compound; symmetry; method; remark; formation enthalpy [eV/atom]
Ti3Pt3Ge2Si; Imm2; r2SCAN+SOC; doubtful: it includes the strain energy of another functional's geometry; -1.01